Cu_i in amorphous ZrSiO4, charge state q = +1, electron chemical potential at midgap, average over the cells' most stable sites / r2SCAN+rVV10 on r2SCAN geometries (remark: not checked against measurements; a learned potential made the glass) / solution energy (against bulk Cu): 0.24 eV / solution energy (against a free Cu atom): -3.89 eV
Na_i in amorphous TeO2, charge state q = +1, electron chemical potential at midgap, average over the cells' most stable sites / DD-PBE0 on r2SCAN geometries (remark: not checked against measurements; a learned potential made the glass) / solution energy (against a free Na atom): -3.32 eV
cubic CTa (Fm-3m, no. 225), Cu_Ta center, Δμ_i ≤ 0 and vacancy E_f ≥ 0 as the only bounds on the rich limits, no limits from other compounds / r²SCAN (remark: not checked against measurements) / solution energy (Ta-rich, Cu from bulk Cu): 3.07 eV / solution energy (C-rich, Cu from bulk Cu): 2.44 eV
vitreous Si3N4, one He atom, lowest-energy site in one cell, centered 2.61 Å from the nearest atom of the pristine glass, shortest contact He–N 2.63 Å / r2SCAN+rVV10 (remark: not checked against measurements; a learned potential made the glass) / solution energy (from the free gas, negative if bound): 0.11 eV / zero-point correction to the solution energy: 0.05 eV
CuAl2 (I4/mcm), Mn on Al's site / PBEsol on r2SCAN geometries (remark: not checked against measurements) / solution energy (against bulk Mn and bulk Al): 0.77 eV
TiSi2 (Fddd), interstitial C, most stable site, C next to 4 Si, C taken from diamond / r2SCAN+rVV10 on rescaled r2SCAN geometries (remark: not checked against measurements) / solution energy (without zero-point energy): 1.98 eV
cubic CoSi2 (Fm-3m, no. 225), Ta_Si center, Δμ_i ≤ 0 and vacancy E_f ≥ 0 as the only bounds on the rich limits, no limits from other compounds / optB86b-vdW on r2SCAN geometries (remark: not checked against measurements) / solution energy (Co-rich, Ta from bulk Ta): -0.16 eV / solution energy (Si-rich, Ta from bulk Ta): 0.51 eV
RhAl (Pm-3m), Cl trapped at a vacancy of Rh, Cl next to 8 Al and 5 Rh, including the vacancy's formation, Cl taken from HCl with release of H2, removed Rh referred to the pure element / PBEsol on rescaled r2SCAN geometries (remark: not checked against measurements) / solution energy (without zero-point energy): 5.15 eV / solution energy (with zero-point energy from r2SCAN): 5.13 eV
Ag_i in amorphous As2Se3, for q = 0, averaged over cells with only the lowest-energy site of each counted / PBEsol on r2SCAN geometries (remark: not checked against measurements; a learned potential made the glass; charge or spin leaves the guest in some cells; the guest binds to a flaw of the glass in some cells) / solution energy (against bulk Ag): 0.27 eV / solution energy (against a free Ag atom): -2.82 eV
hexagonal NTa (P-6m2, no. 187), Mo_Ta center, Δμ_i ≤ 0 and vacancy E_f ≥ 0 as the only bounds on the rich limits, no limits from other compounds / PBEsol on r2SCAN geometries (remark: not checked against measurements) / solution energy (Ta-rich, Mo from bulk Mo): 1.35 eV / solution energy (N-rich, Mo from bulk Mo): -1.31 eV
cubic AlNi (Pm-3m, no. 221), Mg_Al center, Δμ_i ≤ 0 and vacancy E_f ≥ 0 as the only bounds on the rich limits, no limits from other compounds / r²SCAN (remark: not checked against measurements) / solution energy (Ni-rich, Mg from bulk Mg): -0.29 eV / solution energy (Al-rich, Mg from bulk Mg): 0.77 eV
a-SiN:H with 20 at.% H (Si44N62H26 model), one NH3 molecule, lowest-energy site in one cell, centered 0.93 Å from the nearest atom of the pristine glass, shortest contact N–H 1.89 Å / PBE0-D3(BJ) on r2SCAN+rVV10 geometries (remark: not checked against measurements; the glass is a bond-switching model; for the intact gas, which may also react with the glass; counted from a lower form of the glass) / solution energy (from the free gas, negative if bound): -0.63 eV